DFT results

triclinic Cu4P3Se4 (No. 2) | an optimally tuned hybrid (PBE-based) | tuned fraction of short-range exact exchange: 25.6 % | spread of the WF selected for tuning: 0.65 Å²